DFT results

crystal & system & theory & remark & 0/-1 trap level above the valence band edge of amorphous Si4O5N2 [eV] & energy from the 0/-1 transition level up to the amorphous Si4O5N2 CBM [eV] \\
\hline
Si vacancy near the Si4O5N2/Si(001) interface & d = 2.1 Å into Si from interface 1, 4 bonded Si neighbours & HSE06 hybrid DFT & one site in one model; a nearby site is lower; a lower state of another sort isn't counted; a broken-symmetry spin state; this method missed its lab check & 3.30 & 2.70 \\